[PET-OMAD-S (machine-learned potential)] monoclinic RuAg2Zn5 in C2/m, monoclinic, Mg substituting for Zn (next to 4 Ru and 8 Zn), 1/20 substitution (remark: doubtful: the cell isn't fully relaxed): substitution energy = -0.04 eV
[PET-OMat-S (machine-learned potential)] triclinic Ag2CdGeTeS3 in P1, triclinic: atomic volume = 25.8 A^3/atom
[r2SCAN] tavorite LiNiSO4F: largest atomic spin magnetic moment = 1.731 μB
[PBEsol] Ag2CuIn4 in C2/m, (001) surface, 10.5 Å film: work function φ = 4.05 eV
[TM] D024 TiPd3, Au substituting for Pd (site 1 of 2), 1/36 substitution: D(E) averaged from about 0.4 eV below to about 0.4 eV above EF = 0.531 states/eV per atom
[r2SCAN] chalcopyrite CuAlS2, Ni substituting for Al, 1/8 substitution: total spin magnetic moment of the cell = 3 μB, largest atomic spin magnetic moment = 1.346 μB
[HSE06] rhombohedral Zr4RhCu3 in R-3m, rhombohedral, Au substituting for Rh, 1/4 substitution: substitution energy = 1.25 eV
[rev-vdW-DF2] hexagonal ordered TiCl1.5Br1.5 in P-62m, hexagonal, neutral Br-site vacancy, vs. pure elements, 24 atoms/cell: E_form = 3.00 eV
[r2SCAN+D3(BJ)-ATM] rhombohedral Rh2ZnSn4 in R-3m, rhombohedral: formation energy from the elements = -0.34 eV/atom
[PBEsol] Co5Te6, (10-11)-oriented film, film thickness ~11 Å: D(E) averaged from about 0.2 eV below to about 0.2 eV above EF = 0.850 states/eV per atom
[LDA] SnGe2 in Cm, As substituting for Ge (site 6 of 8), 1 in 24: substitution energy = 0.43 eV
[PBEsol+DMFT] hexagonal ScFe6Ge6(10-11) surface in P6/mmm, hexagonal, t_film = 3.8 Å (remark: not the ground state): largest paramagnetic-state d-shell local moment at long times = 2.093 μB, maximum short-time (τ = 0) d-shell moment = 2.501 μB
[LDA] orthorhombic Ni3AuIn8 in Ibam, orthorhombic (remark: doubtful: it includes the strain energy of another functional's geometry): formation energy from the elements = -0.12 eV/atom
[WC] BaAu2BiSb in P4/nmm, (100) surface, 9.9 Å film (remark: doubtful: it includes the strain energy of another functional's geometry): surface energy = 0.58 J/m²
[PET-MAD-S 1.6 (machine-learned potential)] trigonal KRhSe2 in P-3m1, trigonal: incompressibility = 59 GPa
[r2SCAN] monoclinic AgBi2Se3Cl(010) surface in P21/m, monoclinic, t_film = 8.2 Å: electron affinity = 4.24 eV